Crystal  Space group  System  Method  Remark  Surface energy [J/m²]
Ir2Si(331) surface  Fm-3m  -  DFT-r2SCAN  -  2.33
Zr4N3(100) surface  P4/mmm  -  DFT-r2SCAN  -  1.56
trifluorosulfonium tetrafluoroborate(001) surface  I222  -  r2SCAN+rVV10  -  0.08
PbBi2Te2Se2(0001) surface  R-3m  -  r2SCAN+rVV10  -  0.15
Ni3P-type Ta3Ge(100) surface  -  -  DFT-r2SCAN  -  2.64
Cs2K3O(107) surface  Immm  -  DFT-PBEsol  -  0.07
YMnCo4(110) surface  I-4m2  -  DFT-r2SCAN  -  2.03
SrAc2O4(100) surface  I-42d  -  DFT-r2SCAN  -  0.83
Ga4Si3O12  I-42d  (110) surface  DFT-r2SCAN  -  1.60
Te3Se3(11-20) surface  R3  -  r2SCAN+rVV10  -  0.28
Ta3B2(100) surface  P4/mbm  -  DFT-r2SCAN  -  3.55
Zn3NiTi2O9(01-12) surface  P3c1  NM calculation  DFT-r2SCAN  may be polar  1.32
BaSnGe(210) surface  Pnma  -  DFT-r2SCAN  -  0.40
Mo2CrHg3B6P12(10-10) surface  P-62m  NM calculation  DFT-r2SCAN  -  1.52
NbP2  Cmc21  (041) surface  DFT-r2SCAN  -  1.47
Be3V2O8  R3  (10-11) surface  DFT-r2SCAN  may be polar  1.01